Computed values

When Ag1 Cu2 Sb1 Te4 in I-42m is calculated with DFT (r2SCAN), the formation energy is -0.08 eV/atom.
When As1 Mn1 Sr1 Zn1 in P4/nmm (lattice parameters set to SrMnZnP values) is calculated with DFT-PBEsol, the mean distance to the nearest neighbour is 2.589 Å and the mean distance from the As site to its 4 nearest neighbours is 2.366 Å.
When Al2 In3 P1 Sb4 in C2 (biaxial ε_∥ = -1.5%, (001) plane) is calculated with DFT (r2SCAN), the mean electron effective mass is 0.07 m_e.
We ran DFT-PBEsol on Br5 Cs2 I1 Mo1 in I4mm (biaxial ε_∥ = -1.5%, (001) plane) and found that its strain normal to the (001) plane is 1.792 %.